PET-OMAD-S (machine-learned potential) predicts that Na3Li3Sb2 (space group P-6m2) (remark: doubtful: the cell and its end members may not have kept one structure) has an enthalpy of mixing ΔH_mix from the P63/mmc end members Na3Sb and Li3Sb of 59.29 meV atom⁻¹.